DFT results

Calculations on the (001) face of HfPd₆Sn in P4/mmm, #123 with RPA, on RPBE's structures yield an adsorption energy ΔE_ads of H at the random-phase approximation (RPA) level of -0.39 eV, a CO adsorption energy (RPA) of -0.75 eV and an E_ads(H) − E_ads(CO) (RPA) of 0.36 eV.